Calculated properties

crystal; case; functional; remark; result
N3≡Ga• dangling bond near the SiO2/Al0.25Ga0.75N polar-face interfaces; 0.6 Å into the Al0.25Ga0.75N from interface 1, the metal face, (0001), of Al0.25Ga0.75N against SiO2, total charge 0, reaction: Ga• + H2O → Ga-OH + H; r2SCAN meta-GGA; "one path at one site in one model; the released atom ends up bonded, not free; the products have a lower arrangement; not checked against measurements"; reaction energy (final less initial state) 1.58 eV
self-trapped holes (a peroxide at charge +2) in amorphous In-Ga oxide (In:Ga = 1:5); on atoms within a few Å of an O site at the top of the valence band, originally bonded to Ga at 1.85 Å, Ga at 1.90 Å, In at 2.23 Å, Fermi level at the conduction band minimum, against the perfect film; r2SCAN meta-GGA; "a learned potential made the glass; not checked against measurements, and a related check on crystals missed; a single hole may be bound too weakly; one site in one model"; formation energy (charge +1) 2.09 eV
amorphous In-Zn oxide (In:Zn = 1:1); O atom (of those within 4 Å) whose 1s level changes most at an O vacancy (charge 0); r²SCAN ΔSCF; "not checked against measurements; a learned potential made the glass; some sites may ionize in a larger cell; some sites aren't minima in HSE06; some sites include a lasting rearrangement of the glass"; "core-level O 1s binding-energy shift (relative to its element's mean in the defect-free film, mean over 25 sites) -0.03 eV; core-level O 1s binding-energy shift (relative to its element's mean in the defect-free film, lowest of 25 sites) -0.52 eV; core-level O 1s binding-energy shift (relative to its element's mean in the defect-free film, highest of 25 sites) 0.70 eV; scatter (1σ) of the core-level O 1s binding-energy shift (over 25 sites) 0.29 eV; core-level O 1s binding-energy shift (relative to its element's mean in the defect-free film, mean over the 10 sites where it's bonded to 2 In and 2 Zn) -0.02 eV; core-level O 1s binding-energy shift (relative to its element's mean in the defect-free film, mean over the 3 sites where it's bonded to 3 In and 1 Zn) 0.05 eV"
adsorbate-free GaAs(110); band of the antisymmetric Mo-O stretch of O bonded to Ga and Mo (one mode per cell) at the reacting site after the step MoO2Cl2 → MoO2Cl* + Cl*, 1.4 nm² cell; DFT (PBEsol); the product may have lower forms; harmonic wavenumber 832 cm-1
gaseous InH2F; name: fluorodihydridoindium; binary-encounter-Bethe (BEB) theory on G0W0 levels//ωB97X-D3(BJ); not checked against measurements; electron energy at the peak of the ionization cross section 96 eV
bare NiSi(010), in the setting Pnma, whose b is the shortest axis; "surface Si atom (bonded to 4 Ni and Si, and to Cl and W of the adsorbate; 0.1 Å above the adsorbate-free surface's top heavy atom) beside intact adsorbed WCl5, coverage 0.89 per nm²"; r²SCAN+rVV10; "the thin slab distorts; the surface is metastable, as it has a lower form; at best metastable, as a reacted form is lower"; "shortest bond length Si-Ni 2.29 Å; longest bond length Si-Ni 2.41 Å; bond length Si-Si 2.44 Å; bond length Si-Cl (to the adsorbate) 2.22 Å; bond length Si-W (to the adsorbate) 2.79 Å"
dissociation of adsorbed SiH3SiH2 into adsorbed SiH3 and SiH2 on the Si-terminated Mo5Si3(110) surface; -; harmonic transition-state theory on rev-vdW-DF2; this method missed its lab check on barriers; "log10 of the forward rate constant in s⁻¹ (200 °C) 9.3; log10 of the forward rate constant in s⁻¹ (300 °C) 9.9; log10 of the forward rate constant in s⁻¹ (400 °C) 10.3"
P_Si associated with H near the HfO2/SiO2/Si0.75Ge0.25(001) interface, Si0.75Ge0.25 strained to Si; 2.1 Å into the Si0.75Ge0.25 from interface 1, the upper (001) face of Si0.75Ge0.25 against SiO2; r2SCAN meta-GGA; "one site in one model; this method missed its lab check"; "Si-H bond length (charge state 0) 1.482 Å; harmonic Si-H stretch wavenumber (charge state 0) 2223 cm-1; anharmonic Si-H stretch wavenumber (charge state 0) 2159 cm-1; harmonic Si-D stretch wavenumber (charge state 0) 1599 cm-1; anharmonic Si-D stretch wavenumber (charge state 0) 1566 cm-1"
clean Rh(111); "O atom (in C3NiO3; bonded to C; O-C 1.14 Å) of the adsorbed product of the step Ni(CO)4 → Ni(CO)3* + CO*, coverage 1.01 per nm²"; RPBE ΔSCF on r²SCAN+rVV10 geometries; "not checked against measurements; the product may have lower forms; a charge-transfer final state, so the main line may lie higher"; core-level O 1s binding-energy shift (relative to O bonded to C in gaseous Ni(CO)4, after adding the adsorbate-free surface's work function) -2.59 eV
Mo-site-doped 2H-MoS2 (P63/mmc) with an atomic ratio Ti/(Mo + Ti) of 2% (3.7×10²⁰ cm⁻³); bulk layered crystal, periodic array of neutral dopants, at the undoped r2SCAN+rVV10 lattice, no spin-orbit coupling; LAK on r²SCAN+rVV10 geometries; "not checked against measurements; its carriers just fill a band of the ordered array, and might be free in a random alloy"; calculated change in the band gap on doping (between the host-like band edges) -0.078 eV
Ge–O bond cleavage in GeH3-OH by H2O in the aqueous phase; 3 further explicit waters, in pure water, associative path; PBE0-D3(BJ)/SMD//B3LYP-D4; this method missed its lab check; "Gibbs energy of the reactant complex relative to the separated reactants (25 °C) 10.1 kJ/mol; Gibbs energy of the intermediate relative to the separated reactants (adduct, 25 °C) 90.0 kJ/mol; Gibbs energy of the second transition state relative to the separated reactants (Ge-O breaks and 2 H transfers, 25 °C) 91.6 kJ/mol; Gibbs energy of the product complex relative to the separated reactants (25 °C) 8.2 kJ/mol"
W-O bond breaking by H3PO4(aq) in WO3 modeled as a WO2(OH)-OWO2OH cluster; 1 further explicit water, etchant at 1 mol/L, a path on which the metal first binds the new group; ωB97M-V/SMD//B3LYP-D4; "this method missed its lab check; the change with temperature is unreliable; the metal has fewer neighbors than in many solids, so may react far more easily than its film; the metal may hold too few waters; ωB97M-V's barriers on metals are below measured ones; forms with a further bridge, which can be much lower, were left out"; "Gibbs energy barrier at 80 °C (largest rise from the reactants or any minimum reached first) 34.3 kJ/mol; log10 of the Eyring rate per bond in s⁻¹ (80 °C, 1 mol/L of etchant) 7.8; Gibbs energy barrier at 160 °C (largest rise from the reactants or any minimum reached first) 34.2 kJ/mol; log10 of the Eyring rate per bond in s⁻¹ (160 °C, 1 mol/L of etchant) 8.8"